Simulation summary

UAs$_2$ (Pnma) was studied in v2-sregTM, where its net magnetization equals 0.67 Bohr magnetons per atom.

Within vdW-DF2, Fe$_4$Sb$_5$O$_{13}$ (P$\bar{1}$) (remark: not the ground state) is found to have a net magnetization of 0.86 Bohr magnetons per atom.

CrGeO$_3$ (Pmma) ((100)-layered antiferromagnetic order) was studied in MN12-SX, where its net magnetization equals 0.00 Bohr magnetons per atom.

Fe$_4$CoCu$_3$B$_4$ (Amm2) was studied in DFT (r2SCAN), where its net magnetization equals 0.83 Bohr magnetons per atom.

WCr$_2$PtP (P4/mmm) was studied in HSE03, where its net magnetization equals 0.00 Bohr magnetons per atom.

NiGeF$_4$ (Pmn2$_1$) was studied in DFT (PBEsol), where its net magnetization equals 0.33 Bohr magnetons per atom.

TiAu$_6$Zn (P4/mmm) was studied in hybrid DFT (HSE06) (remark: doubtful: it relaxed to a cell whose proportions differ from the given one's by over 8%), where its net magnetization equals 0.25 Bohr magnetons per atom.

Within DFT (PBEsol), Fe$_5$Pt$_4$Ni$_4$ (I4/m) (at p = 4 GPa) is found to have a net magnetization of 1.34 Bohr magnetons per atom.

Ba$_3$NbFe$_2$S$_9$ (P$\bar{3}$m1) (at p = 2 GPa) was studied in DFT (PBEsol), where its net magnetization equals 0.43 Bohr magnetons per atom.

Within DFT (PBEsol), Fe$_2$TeS$_6$ (P4$_2$/mnm) is found to have a net magnetization of 0.36 Bohr magnetons per atom.

Within BEEF-vdW, Cu2MnSbS4 (Fmm2) (spins parallel) is found to have a net magnetization of 0.51 Bohr magnetons per atom.

Within MS2, CrPt$_2$Al (P4/mmm) is found to have a net magnetization of 0.00 Bohr magnetons per atom.

Cs$_2$FeF$_5$ (P4/mmm) was studied in DFT (r2SCAN), where its net magnetization equals 0.00 Bohr magnetons per atom.

Within HSE06+D3(BJ), RhSeSO8 (Cm) (at 2 GPa) is found to have a net magnetization of 0.09 Bohr magnetons per atom.

Within HSE12, Li$_2$InNiF$_8$ (Cmmm) (at p = 3 GPa) is found to have a net magnetization of 0.08 Bohr magnetons per atom.

Within AM05+SOC, NbCo$_2$Ir (Fm$\bar{3}$m) is found to have a net magnetization of 0.49 Bohr magnetons per atom.

Cu$_4$MnTe$_4$ (I$\bar{4}$2m) was studied in HSE03, where its net magnetization equals 0.40 Bohr magnetons per atom.

Fe2Rh3Pt2Ni (Pmm2) (on the lattice of Fe2Co3Pt2Ni) was studied in r2SCAN-L, where its net magnetization equals 1.08 Bohr magnetons per atom.

Within HSEsol, MgVBr$_6$ (R$\bar{3}$) ((0001) biaxial strain, ε = -1.5%) is found to have a net magnetization of 0.12 Bohr magnetons per atom.

Within LDA+U, K2NiF4-type La$_2$NiO$_4$ (+3% strain applied along the [001] axis) (remark: not the ground state) is found to have a net magnetization of 0.29 Bohr magnetons per atom.

Within DFT-LDA, Pt$_2$PdNi$_3$ (P3m1) is found to have a net magnetization of 0.49 Bohr magnetons per atom.

KMnBiCl$_6$ (P312) (moments aligned ferromagnetically) was studied in DFT-LDA (remark: doubtful: it relaxed to a cell whose proportions differ from the given one's by over 8%), where its net magnetization equals 0.56 Bohr magnetons per atom.

W$_2$TiS$_2$Se$_2$Te$_2$ (P3m1) was studied in PBEsol+SOC, where its net magnetization equals 0.02 Bohr magnetons per atom.

Within DFT (r2SCAN), Cr$_5$Au$_3$ (P4/mmm) (remark: doubtful: it relaxed to a cell whose proportions differ from the given one's by over 8%) is found to have a net magnetization of 0.56 Bohr magnetons per atom.